DFT results

With LC-ωPBE-D3(BJ)/SMD//B3LYP-D4, we obtain for the aqueous cleavage of the In-N bond of InCl2(H2O)-NHIn(OH)2(H2O) (a cluster model of InN) by HF (3 further explicit waters, etchant at 1 mol/L, a path on which the metal first binds the new group) (remark: this method missed its lab check; includes the metal's uptake of water; the metal may hold too few waters; forms with a further bridge, which can be much lower, were left out) a Gibbs free energy of association of the separated reactants into the reactant complex at 25 °C of -41.2 kJ/mol, a Gibbs free energy change at 25 °C from the separated reactants to transition state 1 (In-F bond-forming step) of -7.5 kJ/mol, a Gibbs free energy of the intermediate (bond intact, new non-water ligand on the metal) relative to the separated reactants at 25 °C of -41.8 kJ/mol, a ΔG(TS2, In–N cleavage + H transfer) vs. separated reactants at 25 °C of 18.4 kJ/mol and a Gibbs energy ΔG of the post-reactive complex relative to the reactants at infinite separation (25 °C) of -61.8 kJ/mol.

With r2SCAN+rVV10, we obtain for the band of the rock of CH3 bonded to N (the highest in wavenumber of 3 such; one mode per cell) at the reacting site before the step NMe2* → MeN=CH2* + H* (earlier: NMe2 is adsorbed alone) on pristine Ru(0001) (1.0 nm² cell) (remark: not checked against measurements) an IR band intensity per simulation cell (electric field along the surface normal) of 3.6 km/mol.